{"compound": "C14H14N4O4", "space_group": "P-1", "method": "r2SCAN+D3(BJ)", "lowest optical phonon frequency at Γ (imaginary shown as negative) [cm⁻¹]": 63.25}
{"compound": "CoNiAl6", "space_group": "P-6m2", "method": "EAM (force field)", "lowest optical phonon frequency at Γ (imaginary shown as negative) [cm⁻¹]": 25.70}
{"compound": "silver monohydride", "space_group": "P6_3mc", "method": "DFT-r2SCAN", "lowest optical phonon frequency at Γ (imaginary shown as negative) [cm⁻¹]": 51.67}
{"compound": "SnSi5C6", "space_group": "P-4m2", "method": "PET-MAD-S 1.6 (machine-learned potential)", "lowest optical phonon frequency at Γ (imaginary shown as negative) [cm⁻¹]": 127.6}
{"compound": "VCr5Sn2", "space_group": "P-4m2", "method": "MACE-MPA-0 (machine-learned potential)", "lowest optical phonon frequency at Γ (imaginary shown as negative) [cm⁻¹]": 62.41}
{"compound": "NaLaRuH6", "space_group": "F-43m", "method": "WC", "lowest optical phonon frequency at Γ (imaginary shown as negative) [cm⁻¹]": 158.4}
{"compound": "MgZnZr2P4O16", "space_group": "C2/m", "method": "SevenNet-0 (machine-learned potential)", "lowest optical phonon frequency at Γ (imaginary shown as negative) [cm⁻¹]": -56.05}
{"compound": "SrRuNi3O8", "space_group": "R-3m", "method": "SevenNet-0 (machine-learned potential)", "lowest optical phonon frequency at Γ (imaginary shown as negative) [cm⁻¹]": -153.8}
{"compound": "RuNi4Al5", "space_group": "P4/mmm", "method": "SevenNet-l3i5 (machine-learned potential)", "lowest optical phonon frequency at Γ (imaginary shown as negative) [cm⁻¹]": 65.03}
{"compound": "Sb3S3O", "space_group": "P63/m", "method": "MACE-MPA-0 (machine-learned potential)", "lowest optical phonon frequency at Γ (imaginary shown as negative) [cm⁻¹]": -93.65}
{"compound": "Ag5Se2Cl", "space_group": "C2/m", "method": "DFT-PBEsol", "remark": "doubtful: it relaxed to a cell whose proportions differ from the given one's by over 8%", "lowest optical phonon frequency at Γ (imaginary shown as negative) [cm⁻¹]": -33.49}
{"compound": "AgCu2Ru5", "space_group": "Cm", "method": "PET-OMat-S (machine-learned potential)", "lowest optical phonon frequency at Γ (imaginary shown as negative) [cm⁻¹]": 74.12}